Computed values

- fluorinated monoclinic HfO2(-111) surface at a F coverage of 18.3 nm⁻², reaction Hf* + 4 F* + 2 CF3COOH(g) → Hf vacancy + HfF2(CF3COO)2(g) + 2 HF(g) at a top Hf atom (originally bonded to 6 F; already out on the surface, 6.3 Å from its lattice site), in a rebuilt form of the surface, 1.31 nm² cell: rev-vdW-DF2//r2SCAN+rVV10 (remark: r2SCAN+rVV10 missed its lab check on which materials etch; the surface has many rebuilt forms, and lower ones may exist; the surface is metastable, as it has a lower form) energy of the overall reaction per atom removed 2.52 eV
- periodic bulk crystal of ZrF4 (C2/c), etch reaction ZrF4(s) + N2H4(g) → ZrF4(N2H4)(g): rev-vdW-DF2//r2SCAN+rVV10 (remark: only r2SCAN+rVV10 has a lab check's verdict) energy of the overall reaction per atom removed 0.92 eV
- CaF2(111), reaction Ca* + 2 F* + 2 CO(g) → Ca vacancy + CaF2(CO)2(g) at a top Ca atom (originally bonded to 7 F), 1.52 nm² cell: RPBE//r2SCAN+rVV10 (remark: not checked against measurements) energy of the overall reaction per atom removed 4.26 eV
- periodic bulk crystal of AlF3 (R-3c), etch reaction AlF3(s) + 2 H2O(g) → AlF(OH)2(g) + 2 HF(g): ωB97M-V//r2SCAN+rVV10 (remark: only r2SCAN+rVV10 has a lab check's verdict) energy of the overall reaction per atom removed 4.16 eV
- ScF3(100), fivefold site, reaction Sc* + 3 F* + NMe3(g) → Sc vacancy + ScF3(NMe3)(g) at a top Sc atom (originally bonded to 5 F), 1.62 nm² cell: ωB97M-V//r2SCAN+rVV10 (remark: not checked against measurements; includes a rearrangement of the surface; the vacancy's form may be peculiar to r2SCAN+rVV10) energy of the overall reaction per atom removed 3.76 eV
- GaF3(01-12), fivefold site, reaction Ga* + 3 F* + CF3COOH(g) → Ga vacancy + GaF2(CF3COO)(g) + HF(g) at a top Ga atom (originally bonded to 5 F), 2.01 nm² cell: HSE06-D3(BJ)//r2SCAN+rVV10 (remark: r2SCAN+rVV10 missed its lab check on which materials etch) energy of the overall reaction per atom removed 3.92 eV
- periodic bulk crystal of HfF4 (C2/c), etch reaction HfF4(s) + 4 NH3(g) → Hf(NH2)4(g) + 4 HF(g): HSE06-D3(BJ)//r2SCAN+rVV10 (remark: only r2SCAN+rVV10 has a lab check's verdict) energy of the overall reaction per atom removed 7.11 eV
- periodic bulk crystal of SrF2 (Fm-3m), etch reaction SrF2(s) + 2 CH3OH(g) → Sr(OCH3)2(g) + 2 HF(g): ωB97M-V//r2SCAN+rVV10 (remark: only r2SCAN+rVV10 has a lab check's verdict) energy of the overall reaction per atom removed 6.04 eV